Calculated properties

Formula & System & Theory & Remark & log10 of the rate coefficient in s⁻¹ for crossing the barrier out of the adsorbed state at 800 °C & log10 of the rate coefficient in s⁻¹ for crossing the barrier out of the adsorbed state at 1000 °C \\
\hline
stepped Si(001)-2x1:H surface, SB steps, no rebonding at the edge & reaction SiCl2(g) + H* → SiHCl2* (insertion in a surface bond) at a surface Si atom at a step's edge, A = 4.73 nm² per surface cell & transition-state theory on HSE06-D3(BJ)//r2SCAN+rVV10 & not checked against measurements & 9.5 & 9.9 \\